Computed values

Ni1 Pt3 Ta6 (Amm2) was studied in DFT-HSE06, where its density of states within about 0.2 eV of the Fermi level equals 0.602 states/eV per atom. Al4 As3 B1 Sb2 (R3m) was studied in r2SCAN+rVV10 (remark: doubtful: it includes the strain energy of another functional's geometry), where its formation energy equals -0.13 eV per atom. Within r2SCAN-L, Ti2TaGe3 (Pmmm) is found to have a volume of 16.1 Å³ per atom. As2 Li3 Lu1 (P-3m1) was studied in DFT-r2SCAN, where its volume equals 16.8 Å³ per atom. Within MS-PBEl, AgCuIn (I4mm) is found to have a density of states within about 0.2 eV of the Fermi level of 0.242 states/eV per atom and a mean Fermi velocity of 12.02 10⁵ m/s. Within HISS, Ba2SeH2 (I4/mmm) is found to have an electron effective mass of 0.46 electron masses. Pb3SnSe3Te (R3m) was studied in DFT-HSE06 (remark: without LO-TO splitting), where its highest zone-center phonon equals 152 cm⁻¹. Within DFT-r2SCAN, Mo2 N3 V4 (C2) is found to have an elastic Debye temperature of 647.3 K. ZrVC (Cmmm) was studied in DFT-PBEsol, where its lowest optical phonon at the zone centre (negative if imaginary) equals -72.64 cm⁻¹. Within DFT-PBEsol, Cu2CrInO4 (C2/m) (remark: not the ground state) is found to have a density of 6.124 g/cm³, a mean distance to the nearest neighbour of 1.884 Å, a lattice constant a of 5.418 Å, a lattice constant b of 3.140 Å, a lattice constant c of 11.41 Å and a β of the conventional cell of 90.08 °. Within LAK, CuAl2-type FeGe2 ((110)-plane biaxial strain: +2.4%, cell clamped out of plane) is found to have a density of states within about 0.2 eV of the Fermi level of 0.326 states/eV per atom, a spin polarisation near the Fermi level of 19.16 % and a largest spin moment on one atom of 2.423 μB. Measurements on unstrained FeGe2 (I4/mcm) find an ordered moment of 1 μB (for Fe, 4.2 K, approximate). O1 Zn1 (applied [1-100]–[11-20] shear of +1.5%) was studied in DD-r2SCANH, where its theoretical band gap equals 3.25 eV. Measurements on unstrained O1 Zn1 (hexagonal, P63mc) find a band gap of 3.35 eV. Within HSE12s, Pt1 Rh1 Zr1 (P6_3/mmc) is found to have a bulk modulus of 216 GPa. AlIn2Se2S2 (C2/m) was studied in DFT-PBEsol, where its density of states within about 0.4 eV of the Fermi level equals 0.214 states/eV per atom, its shear modulus (Hill average) equals 30.32 GPa, its Young's modulus (Hill average) equals 76.65 GPa, its highest zone-centre vibration of the computed cell equals 272.2 cm⁻¹, its energy of mixing from In3Se2S2 and Al3Se2S2 in the C2/m structure equals 32.25 meV/atom and its Poisson's ratio (Hill average) equals 0.264. Within DFT-PBEsol, C1 Pb1 Y3 (Pm-3m) is found to have a density of states within about 0.2 eV of the Fermi level of 0.447 states/eV per atom, a shear modulus (Hill average) of 63.87 GPa, a Young's modulus (Hill average) of 153.1 GPa, an elastic constant C11 of 185.2 GPa, an elastic constant C12 of 34.48 GPa and an elastic constant C44 of 57.16 GPa. Au1 Ba2 P1 (Fm-3m) was studied in SCAN, where its volume equals 30.4 Å³ per atom. Cd1 Hg1 Se4 Zn2 (P3m1) (at 6 GPa) was studied in DFT-HSE06 (remark: without LO-TO splitting), where its highest zone-center phonon equals 253 cm⁻¹. Within LAK, Ba3 O1 S2 (P-3m1) (uniaxial [1-100] strain of +2.4%) is found to have an energy relative to the unstrained cell of 2.095 meV/atom and a uniaxial stress, positive in tension of 1.037 GPa. Co1 Fe1 Si1 Ta1 (F-43m) was studied in HISS, where its theoretical band gap equals 0.00 eV. GaBNAs (P-6m2) (-3% biaxial strain in the (0001) plane, other dimensions held) was studied in r2SCAN+D3(BJ), where its energy relative to the unstrained cell equals 54.88 meV/atom and its mean in-plane stress, positive in tension equals -19.51 GPa. Cu1 Ti1 (P2_1/m) (constrained to the TiPt lattice) was studied in DFT-PBEsol, where its magnetic moment equals 0.14 μB per atom. Within PET-MAD-S 1.6 (machine-learned potential), As3 Ba4 I3 Ra2 (P-1) is found to have a bulk modulus of 23 GPa. Mg1 Zr2 (I4/mmm) was studied in LDA+SOC, where its density of states within about 0.2 eV of the Fermi level equals 0.823 states/eV per atom and its mean Fermi velocity equals 3.184 10⁵ m/s. Within PET-OMAD-S (machine-learned potential), hexagonal Li3Sb is found to have a formation energy of -0.65 eV per atom. Sc2Ni2Si (Immm) (-1.5% biaxial strain in the (001) plane) was studied in DFT-HSE06, where its density of states within about 0.2 eV of the Fermi level equals 0.495 states/eV per atom, its energy relative to the unstrained cell equals 5.933 meV/atom and its mean in-plane stress, positive in tension equals -3.988 GPa. Within DFT-r2SCAN, Al2 Cu1 Ga1 (Cmcm) is found to have a volume of 15.6 Å³ per atom. Within rSCAN, half-Heusler VCoGe is found to have a volume of 13.6 Å³ per atom. Within DFT-r2SCAN, Cu1 Li2 (I4/mmm) is found to have a density of 2.962 g/cm³, a mean distance to the nearest neighbour of 2.629 Å, a lattice constant a of 2.647 Å, a lattice constant c of 12.39 Å and a mean distance from the Li site to its 12 nearest neighbours of 2.801 Å. B7 N4 P3 (I-4m2) was studied in PET-OMAD-S (machine-learned potential), where its formation energy equals -0.58 eV per atom. Within SG4, Sn2Ge7Si3 (P3m1) (remark: without LO-TO splitting) is found to have a highest zone-center phonon of 444 cm⁻¹. Within PET-MAD-S 1.6 (machine-learned potential), Ag3 Cl5 Fr2 (C2/m) (constrained to the Fr2Na3Cl5 lattice) (remark: without LO-TO splitting) is found to have a highest zone-center phonon of 174 cm⁻¹. Within DFT-HSE06, Ge1 Nb1 Ti1 (I4/mmm) is found to have an elastic constant C33 of 339.4 GPa, an elastic constant C44 of 74.00 GPa, a Poisson's ratio (Hill average) of 0.293, a longitudinal speed of sound in a polycrystal of 6.218 km/s, a transverse speed of sound in a polycrystal of 3.363 km/s and an elastic Debye temperature of 441.5 K.